DFT results

## CuVO3 (Fmmm)
r²SCAN+rVV10 results
magnetic moment: 0.00 μB/atom

## Zr5Sn3N (P63/mcm)
r²SCAN results
density: 7.67 g/cm³
energy above competing phases: -18 meV/atom
cohesive energy: 5.73 eV/atom
states at Fermi level: 0.50 per eV per atom

## PTeBr9 (Ima2)
r²SCAN+D4 results
formation energy: -0.38 eV/atom

## Ca3Zn6Ga5 (C2/m)
r²SCAN results
density: 5.38 g/cm³
energy above competing phases: 80 meV/atom
cohesive energy: 2.42 eV/atom
states at Fermi level: 0.35 per eV per atom

## Ti2Si2SbTe (P4mm)
r²SCAN results
magnetic moment: 0.00 μB/atom

## TaSn2GaO6 (R3)
HSE results
formation energy: -1.99 eV/atom

## Nb12Ge3Sb (Fm-3)
r²SCAN results
volume: 17.4 Å³/atom

## Nb2MoGe (Ama2)
r²SCAN results
logarithmic mean energy of the phonons that couple in r2SCAN: 20.3 meV
London penetration depth without defects in r2SCAN: 110 nm
coherence length without defects in r2SCAN: 216 nm
spread of the superconducting gap over the Fermi surface in r2SCAN: 47 %
product of λ and the phonons' mean square energy in r2SCAN: 230 meV²

## Ba2InAlO5 (P63/mmc)
an independent-particle absorption spectrum (r²SCAN, shifted to HSE06's gap) results
birefringence at 589 nm: 0.050
refractive index at 589 nm: 1.88
calculated height of the onset of absorption above the band gap: 0.22 eV

## PtCd2Te2Br4 (P-3m1)
r²SCAN results
density-of-states mass of the electrons: 3.78 mₑ
electron mass in the lightest direction: 0.41 mₑ
electron mass in the heaviest direction: 10.22 mₑ
electrons' distance to the next band at their edge: 0.89 eV
density-of-states mass of the holes in r2SCAN: 3.88 mₑ
hole mass in the lightest direction: 0.73 mₑ

## GaGeSiP (R3m)
HSE06, of the electrons alone, at long wavelengths results
birefringence: 0.065
refractive index: 3.300

## Li2NaBr3 (Cmc2_1)
r²SCAN results
density: 2.76 g/cm³
energy above competing phases: 30 meV/atom
cohesive energy: 3.10 eV/atom